{"compound": "orthorhombic Re-Rh compound ReRh", "space_group": "No. 51", "method": "r²SCAN", "r2SCAN resistivity of a square wire of width 8 nm at 300 K [μΩ cm]": 12.5}
{"compound": "HfTaC2", "space_group": "R-3m", "method": "r²SCAN", "r2SCAN resistivity of a square wire of width 8 nm at 300 K [μΩ cm]": 29.8}
{"compound": "tetragonal Ti-W-Ni-Cu compound Ti₃W₂NiCu₃", "space_group": "No. 107", "method": "r²SCAN", "r2SCAN resistivity of a square wire of width 8 nm at 300 K [μΩ cm]": 26.7}
{"compound": "B2 rhodium aluminide", "method": "r²SCAN", "r2SCAN resistivity of a square wire of width 8 nm at 300 K [μΩ cm]": 35.8}